At the PET-MAD-S 1.6+D3(BJ) (machine-learned potential) level, Mg<sub>4</sub>SiGe in No. 123 shows a volume of 20.9 Å³/atom. At the MACE-MPA-0 (machine-learned potential) level, Ga2NAs in P3m1 (+2% uniaxial strain along [11-20]) shows a volume of 17.5 Å³/atom.